First-principles data

Ga4P3As (#156) by HSE06 (remark: without LO-TO splitting) -> highest zone-center phonon frequency 386 cm⁻¹
spinel Hf3N4 by r2SCAN (remark: without LO-TO splitting) -> highest zone-center phonon frequency 818 cm⁻¹
Mg2Pb3S3Se2 (#166), (10-10) biaxial strain, ε = +1% by PBEsol (remark: without LO-TO splitting) -> highest zone-center phonon frequency 292 cm⁻¹
Sc2TeS (R3m), +2% biaxial strain in the (11-20) plane by PBEsol (remark: without LO-TO splitting) -> highest zone-center phonon frequency 340 cm⁻¹
TiAsH (F-43m) by BLYP (remark: without LO-TO splitting) -> highest zone-center phonon frequency 295 cm⁻¹
EuAgSeF (#129) by PBEsol (remark: without LO-TO splitting) -> highest zone-center phonon frequency 274 cm⁻¹
wurtz-kesterite Ag2ZnSiS4, under uniaxial strain of -2% in the [001] direction by MACE-MPA-0 (machine-learned potential) (remark: without LO-TO splitting) -> highest zone-center phonon frequency 488 cm⁻¹
PbGe2Si7 (#160) by r2SCAN (remark: without LO-TO splitting) -> highest zone-center phonon frequency 488 cm⁻¹
BeZn3Te4 (R3m), +4.5% shear strain between [1-100] and [0001] by r2SCAN (remark: without LO-TO splitting) -> highest zone-center phonon frequency 463 cm⁻¹
In2GaAlP4 (P3m1) by HSE06 (remark: without LO-TO splitting) -> highest zone-center phonon frequency 443 cm⁻¹
thortveitite-type Y2Si2O7, (100) biaxial strain, ε = -0.75% by PBEsol (remark: without LO-TO splitting) -> highest zone-center phonon frequency 1054 cm⁻¹
NaAg2Cl3 (#71) by r2SCAN (remark: without LO-TO splitting) -> highest zone-center phonon frequency 251 cm⁻¹